Q: What does PBEsol+D3 give for an isolated sheet of beta-gallium(II) sulfide (P63/mmc) (thickness of 2 layers)?
A: The E_vac − E_CBM is 3.85 eV.

Q: What does GGA-PBEsol give for the (11-20) trigonal ordered Cd0.5Zn0.5O surface (P3m1) (3.4 Å thin film)?
A: The E_vac − E_CBM is 4.45 eV.